Si0.5Ge0.5(100), with OH on each dimer's Si and H on its Ge, on alternate sides of the row, inhibitor layer of aniline (bound by aniline → C6H6N* + H*, opening a bond of the surface), 1.22 nm² cell / ωB97M-V//r2SCAN+rVV10 (remark: r2SCAN+rVV10 missed its lab check on layers' densities and losses; this layer may not form) / reaction energy per newly adsorbed molecule as the surface density rises from 0 to 0.8 molecules/nm²: -1.08 eV